{"formula": "aqueous-phase Si–N bond scission in the SiCN cluster model Si(CH3)(NH2)2-NHSiH3 by HF in the presence of H3PO4", "case": "microsolvated by 3 additional H2O, c(preassociated etchant) = 1 mol/L, associative path", "xc": "PBE0-D3(BJ)/SMD//B3LYP-D4", "remark": "this method missed its lab check", "fourth transition-state free energy with respect to infinitely separated reactants (silicon–nitrogen bond cleavage, 25 °C) [kJ mol⁻¹]": -59.9, "relative free energy of the product complex (PC) at 25 °C, with the sum of the isolated reactants set to zero [kJ mol⁻¹]": -115.6}
{"formula": "Si–O bond cleavage in Si(OSiH3)F2-OSiH3 (a cluster model of SiO2) by F⁻ in aqueous solution", "case": "4 additional explicit water molecules, 1 M etchant, associative mechanism", "xc": "r2SCAN-D4/SMD//B3LYP-D4", "remark": "this method missed its lab check; in ωB97M-V/SMD it lies below a neighboring minimum, so is no barrier from that side", "fourth transition-state free energy with respect to infinitely separated reactants (silicon–oxygen bond cleavage, 25 °C) [kJ mol⁻¹]": 19.8}
{"formula": "the aqueous cleavage of the Si-N bond of SiF3-NHCH3 (a cluster model of SiCN) by water (helped by H3PO4)", "case": "3 further explicit waters, etchant at 1 mol/L, associative path", "xc": "ωB97M-V/C-PCM//B3LYP-D4", "remark": "this method missed its lab check", "G_TS4 − ΣG(isolated reactants) at 25 °C (cleavage of the Si–O bond and transfer of H) [kJ mol⁻¹]": -13.0, "G_rel of the 4th intermediate (adduct, 25 °C, separated reactants as reference) [kJ mol⁻¹]": -47.9, "G(TS5, Si–N cleavage) − G(separated reactants) at 25 °C [kJ mol⁻¹]": -7.5, "relative free energy of the product complex (PC) at 25 °C, with the sum of the isolated reactants set to zero [kJ mol⁻¹]": -65.3}
{"formula": "NH3-induced splitting of Si(OSiH3)3-OH (SiO2 model cluster) at its Si–O bond under aqueous conditions", "case": "3 additional explicit water molecules, 1 M etchant, associative mechanism", "xc": "ωB97M-V/C-PCM//B3LYP-D4", "remark": "this method missed its lab check", "fourth transition-state free energy with respect to infinitely separated reactants (silicon–oxygen bond cleavage, 25 °C) [kJ mol⁻¹]": 102.9, "relative free energy of the product complex (PC) at 25 °C, with the sum of the isolated reactants set to zero [kJ mol⁻¹]": 75.5}
{"formula": "wet chemical oxidation of the Ge-Sn bond in GeSn (cluster model GeF3-SnH3) by aqueous H2O2", "case": "microsolvated by 3 additional H2O, c(etchant) = 1 mol/L, oxidation in multiple steps", "xc": "PBE0-D3(BJ)/SMD//B3LYP-D4", "remark": "this method missed its lab check", "Gibbs energy of the fourth transition state relative to the separated reactants (Ge-O forms and O-O breaks, 25 °C) [kJ/mol]": 89.9}
{"formula": "Si–O bond-breaking reaction with two HF in aqueous etching of SiO2, modeled by the Si(OH)F2-OSi(OH)3 cluster", "case": "microsolvated by 3 additional H2O, c(preassociated etchant) = 1 mol/L, associative path", "xc": "PBE0-D3(BJ)/SMD//B3LYP-D4", "remark": "this method missed its lab check; in ωB97M-V/SMD it lies below a neighboring minimum, so is no barrier from that side", "G(TS4) − G(separated reactants) for H transfer at 25 °C [kJ mol⁻¹]": 3.4}
{"formula": "aqueous cleavage of the Si-O bond in Si(OH)2F-OH by H2O with help from H3PO4", "case": "3 additional explicit water molecules, 1 M etchant, associative mechanism", "xc": "LC-ωPBE-D3(BJ)/SMD//B3LYP-D4", "remark": "this method missed its lab check", "fourth transition-state free energy with respect to infinitely separated reactants (silicon–oxygen bond cleavage, 25 °C) [kJ mol⁻¹]": 56.5, "relative free energy of the product complex (PC) at 25 °C, with the sum of the isolated reactants set to zero [kJ mol⁻¹]": 14.8}
{"formula": "the aqueous cleavage of the Si-O bond of Si(NH2)2(OH)-OSiH3 (a cluster model of silicon oxynitride) by HF with H3PO4", "case": "3 further explicit waters, etchant at 1 mol/L, its parts already together, associative path", "xc": "PBE0-D3(BJ)/SMD//B3LYP-D4", "remark": "this method missed its lab check; in ωB97M-V/SMD it lies below a neighboring minimum, so is no barrier from that side", "G(TS4) − G(separated reactants) for H transfer at 25 °C [kJ mol⁻¹]": -71.8, "ΔG (separated reactants → TS5, H transfer, T = 25 °C) [kJ mol⁻¹]": -65.8}
{"formula": "the aqueous cleavage of the Si-N bond of Si(NH2)F2-N(SiH3)2 (a cluster model of silicon nitride) by F⁻ with NH4⁺", "case": "3 further explicit waters, etchant at 1 mol/L, its parts already together, associative path", "xc": "ωB97M-V/C-PCM//B3LYP-D4", "remark": "this method missed its lab check", "G(TS4) − G(separated reactants) for H transfer at 25 °C [kJ mol⁻¹]": -20.5, "G_rel of the 4th intermediate (adduct, 25 °C, separated reactants as reference) [kJ mol⁻¹]": -32.4, "G(TS5, Si–N cleavage) − G(separated reactants) at 25 °C [kJ mol⁻¹]": -16.6, "relative free energy of the product complex (PC) at 25 °C, with the sum of the isolated reactants set to zero [kJ mol⁻¹]": -73.0}
{"formula": "aqueous-phase Si–O bond scission in the SiO2 cluster model Si(OH)F2-OSi(OH)3 by HO2⁻ without O–O cleavage in the anion", "case": "3 additional explicit water molecules, 1 M etchant, associative mechanism", "xc": "PBE0-D3(BJ)/SMD//B3LYP-D4", "remark": "this method missed its lab check; in ωB97M-V/SMD it lies below a neighboring minimum, so is no barrier from that side", "fourth transition-state free energy with respect to infinitely separated reactants (silicon–oxygen bond cleavage, 25 °C) [kJ mol⁻¹]": 9.8}